## cubic antiperovskite Mg$_3$SbN
DFT-r2SCAN results
V/N: 16.4 Å³ per atom

## tetragonal platinous oxide(211) surface
r2SCAN+rVV10 results
work function Φ: 5.95 eV

## SiF4 (I-43m)
derived from diffusion Monte Carlo on cohesion (with LDA's fixed nodes) and from the RPA on formation and cohesion (on r2SCAN's orbitals) results
RPA underbinding in the cohesive energy: 0.27 eV per atom

## AlOs$_5$Hf$_4$ (P4/mmm, #123)
DFT-r2SCAN results
mass density: 17.14 g/cm³
energy relative to competing phases: 9 meV per atom
cohesive energy of the solid: 7.67 eV per atom
electronic DOS g(E$_F$): 0.18 per eV per atom

## P$_3$N$_3$Br$_3$F$_3$ (Cmc2$_1$, #36)
the RPA on formation and cohesion (on r2SCAN's orbitals) results
RPA cohesive energy: 3.52 eV per atom
RPA formation energy: -1.02 eV per atom

## Ti$_4$Pb$_2$O$_9$F$_2$(201) surface (C2/m, #12)
r2SCAN+rVV10 results
surface energy γ: 0.84 J m-2

## LaRh3B2 (P6/mmm), compare: mixture
RPBE against the same mixture relaxed again results
RPBE energy relative to the mixture of competing phases: 21 meV per atom

## antiperovskite SnEu$_3$O
r2SCAN, Reuss's bound at 300 K results
r2SCAN Reuss-averaged bulk modulus at room temperature: 53.4 GPa